Simulation summary

amorphous InGaZnO4 (cooled at 3 K/ps), O atom (bonded to 2 Ga and 1 Zn; 3.49 Å from the defect) at an O vacancy holding two H (charge +2; as one H on metal and a hydroxyl; the missing O was bonded to 2 In and 1 Ga; nearest metals Ga at 1.9 Å, In at 2.0 Å, In at 2.3 Å, Ga at 3.3 Å and Zn at 3.6 Å) | DFT-r2SCAN (remark: such values missed their lab check; a learned potential made the glass) | oxygen-17 quadrupolar coupling C_Q: 5.42 MHz | asymmetry parameter η of the electric field gradient tensor: 0.43